Simulation summary

We ran r2SCAN+rVV10 on an Al atom (in C4H10AlO; bonded to O and C, and to Ge of the surface) of the adsorbed product of the step Ge-H* + AlMe2(OiPr) → Ge-AlMe(OiPr)* + CH4 on Ge(100)-(2×1), with one H on each dimer atom (coverage 0.78 per nm²) (remark: the product may have lower forms) and found that its Al-O bond distance is 1.69 Å, its Al-C bond distance is 1.94 Å, its Al–Ge bond length to the surface is 2.46 Å and its Δz above the uppermost heavy atom of the adsorbate-free surface is 2.3 Å. When polar orthorhombic (Pca21) Hf0.5Zr0.5O2 with Zn on 3.12% of the cation sites and compensating vacancies on 1.56% of the O sites ((111) film at -2% biaxial strain, one quasi-random Zr16Hf15ZnO63 cell, uniform polarization reversal with the polar and spacer layers swapping roles) is calculated with DFT-r2SCAN (remark: the same calculation in r2SCAN+rVV10 missed its lab check; real films switch at far lower fields), the E_c,int from the path's maximum slope, forward direction is 8.9 MV/cm and the intrinsic E_c from the steepest slope of the path (backward) is 4.9 MV/cm. When N* on GaAs(110) (1 OH per top-layer Ga, 1 H per top-layer As) (adsorbate density 0.74 nm^-2) is calculated with r2SCAN+rVV10 (remark: not checked against measurements; the surface is metastable, as it has a lower form; at best metastable, as a reacted form is lower in r2SCAN+rVV10; a bond of the surface opens), the E_ad (negative values indicate attraction to the surface) is -3.15 eV and the adsorption energy referenced to half a gas-phase N2 molecule is 1.64 eV. When the Mn_La defect in A-La2O3 (charge +1, spin 3/2, about Cs symmetry, nucleus: La with 7 O at 2.35 to 2.71 Å, 4.02 Å from the atom with the most spin, mean of 2 alike) is calculated with r2SCAN on HSE06 geometries (remark: hardly checked against measurements for such a metal; this charge is never the stable one; the isotropic part lacks core polarization), the ¹³⁹La isotropic hyperfine coupling constant is 8.03 MHz and the b(¹³⁹La) (A∥ = a_iso + 2b) is 0.86 MHz. When InGaZnO4 (R3m) with Te on 11.1% of the Ga sites (1.4×10²¹ cm⁻³) (crystal with Ga and Zn in separate layers, periodic array of neutral dopants, at the undoped r2SCAN lattice, site symmetry m, no spin-orbit coupling) is calculated with DFT-r2SCAN (remark: not checked against measurements; another form is close in energy, and other methods may prefer it), the computed center energy of the second-lowest majority-spin in-gap band relative to E_v is 1.60 eV, the computed onset of the second-lowest majority-spin impurity band in the band gap above the VBM is 1.54 eV, the computed top edge of the second-lowest spin-majority impurity band in the band gap relative to the valence band maximum is 1.64 eV, the occupation of the second-lowest majority-spin in-gap impurity band is 100 %, the share on Te of the second-lowest majority-spin impurity band in the gap is 50 % and the projection of the second-lowest majority-spin in-gap impurity band onto the atoms adjacent to Te is 31 %. When Li on Al's site in InAlP2 [P-4m2] (in the growth that favours it most, with chemical potentials relative to the elements of -1.19 eV for Li and -1.38 eV for Al) is calculated with r2SCAN with HSE06 band edges (remark: not checked against measurements), the formation energy at the VBM for charge state -2 is 3.55 eV and the formation energy ΔE_f with the Fermi level at the center of the bandgap is 1.29 eV. When a vacancy of oxygen at the 180-degree domain wall on (010) in polar orthorhombic (Pca21) HfO2 (with the tetragonal pattern kept and the polar layers in register, at +1% biaxial strain across the polar axis, charge +2, defect at (0.25, 0.75, 0.25) of the non-polar parent's cell, 3-fold O site, one defect per 53 Å² of wall, wall moving with oxygen staying in its cation tetrahedron) is calculated with LDA on r2SCAN+rVV10 geometries (remark: not checked against measurements; may be far too low, as this method favours a form midway through the step), the domain-wall motion barrier without the defect, for the same wall area is 0.255 eV. We ran optB88-vdW on rev-vdW-DF2 geometries on an ordered monolayer of the carboxylic acid C8H8O2 (R-COOH → RCOO* + ½ H2, R = benzyl) on clean rhodium (111) surface (4.02 molecules per square nanometre, with 2 in the computational cell) (remark: not checked against measurements; noisy by about 0.05 eV) and found that its work function of the unfunctionalized surface is 5.45 eV.